First-principles data

Within HSE06, with r²SCAN's spin-orbit correction, HgZn2Te3 (space group Cc, No. 9) is found to have a calculated bandgap of the photodiode absorber of 1.07 eV. TlTaO3 (space group P41212, No. 92) was studied in DFT (r2SCAN), where its magnetic moment per atom equals 0.00 μ_B/atom. Nb5C4N (space group C2/m) was studied in DFT (r2SCAN), where its density equals 7.83 g/cc, its atomization energy per atom equals 7.49 eV/atom and its total DOS at the Fermi energy equals 0.381 per eV per atom. Al2Sn3F12 (space group P-3m1) was studied in DFT (r2SCAN), where its ΔHf equals -3.01 eV/atom. Cu4BeZn3 (space group P4/mmm, No. 123) was studied in G0W0@r²SCAN, where its hot-electron lifetime at 2 eV (G0W0) equals 18.2 fs, its inelastic mean free path of electrons at 2 eV from one-shot GW equals 18.8 nm, its inelastic mean free path of electrons at 5 eV from one-shot GW equals 4.0 nm, its inelastic lifetime τ of 2 eV holes in the G0W0 approximation equals 15.1 fs and its G0W0 hole inelastic mean free path at 2 eV equals 9.5 nm. Within r²SCAN+rVV10, Li2ZnTe2 (space group Fdd2, No. 43) is found to have a density of 4.48 g/cc, an energy relative to the most stable decomposition products of 68 meV/atom and an atomization energy per atom of 2.84 eV/atom. Within DFT (r2SCAN), Zn4In2As3I5 (space group Cmm2, No. 35) is found to have an electronic dielectric permittivity εel (r2SCAN meta-GGA) of 6.42. AlBN2 (space group P-4m2, No. 115) (temperature: 300, grain: 20, mass of: B, mass: 27.0) was studied in Boltzmann equation in r²SCAN, with B's mass set to 27, where its average lattice thermal conductivity at 300 K for a grain size of 20 nm (BTE, r2SCAN, atomic mass of one element modified) equals 18.54 W/m-K. Within r²SCAN+rVV10, zinc blende AlSb is found to have a magnetic moment per atom of 0.00 μ_B/atom. Within r²SCAN+rVV10, Li3MgBiSe (space group R3m, No. 160) is found to have a ΔHf of -0.92 eV/atom. A (10-12)-oriented surface of Fe10Co3Si11 (space group P3, No. 143) was studied in DFT (r2SCAN), where its surface energy equals 2.24 J m-2. PdBr2 (space group Pnma, No. 62) was studied in AMSET without the carriers' screening of phonons (r²SCAN's bands fitted to HSE06's, with spin-orbit coupling), where its ratio of POP to total scattering rate for electrons in the pristine crystal at T = 600 K equals 89 %, its thermoelectric power factor (PF) anisotropy ratio, best/worst axis, with electron doping optimised for the best axis (AMSET, T = 600 K) equals 8.0, its maximum n-type power factor along the best axis at 600 K (AMSET) equals 28.1 μW/(cm K²), its AMSET n-type conductivity at 600 K for n = 10¹⁹ cm⁻³ equals 34 S/cm and its electron drift mobility μ computed using AMSET at a carrier density of 10¹⁹ cm⁻³ and 600 K equals 21 cm2/V·s. HfZrS6 (space group Pm, No. 6) was studied in r²SCAN+rVV10, where its ΔHf equals -1.42 eV/atom. A (211)-oriented surface of Fe2CoNi (space group Fm-3m, No. 225) was studied in DFT (r2SCAN), where its vacuum work function equals 4.29 eV. Li7B8C8 (space group P-3m1, No. 164) was studied in DFT (r2SCAN), where its K0 equals 148 GPa. CuBe2CoO4 (space group P-3m1, No. 164) was studied in r²SCAN+U, where its K0 equals 212 GPa. SrThV2O8 (space group I-4, No. 82) was studied in r²SCAN+U, where its density equals 5.77 g/cc and its energy relative to the most stable decomposition products equals 15 meV/atom. Co6AlGe (space group P4/mmm, No. 123) was studied in DFT (r2SCAN), where its calculated bandgap equals 0.00 eV. Within r²SCAN+rVV10, AlBP2 (space group I-42d) is found to have a density of 2.65 g/cc, an energy relative to the most stable decomposition products of 174 meV/atom and an atomization energy per atom of 4.72 eV/atom. ZnSi4C3N2 (space group Cmc21, No. 36) was studied in DFT (r2SCAN), where its magnetic moment per atom equals 0.00 μ_B/atom. CuAu-ordered Ga2SbAs (space group P-4m2, No. 115) was studied in HSE06+D3, where its calculated bandgap equals 0.77 eV. In experiments on GaAs0.5Sb0.5 (alloy, F-43m), the band gap is 0.81 eV. Within r²SCANh, of the electrons alone, at long wavelengths, CsCdP7 (space group R3, No. 146) is found to have a birefringence of 0.411 and a refractive index of 2.174. Cs3NiO2(O2) (space group P-1, No. 2) (temperature: 300, mass of: Ni, mass: 235.0) was studied in Boltzmann equation in r²SCAN+U, with Ni's mass set to 235 (remark: without scattering by spins), where its r2SCAN+U phonon thermal conductivity in the b direction at 300 K from the Boltzmann transport equation with one element's atomic mass changed equals 0.64 W/m-K and its lattice thermal conductivity along the c axis at 300 K (BTE, r2SCAN+U, one element's mass altered) equals 0.63 W/m-K. Al6Ge5 (space group R-3c, No. 167) was studied in DFT (r2SCAN), where its shear modulus equals 50 GPa and its Young modulus equals 123 GPa.